First-principles data

| compound | space group | functional | min. Pb–1NN distance [Å] | maximum first-shell Pb–neighbour separation r_max [Å] |
|---|---|---|---|---|
| monoclinic Pb7Sn2Si | Cm | r²SCAN | 2.691 | 3.021 |
| monoclinic PbH4 | C2/c | HSE06+D3 | 1.749 | 1.751 |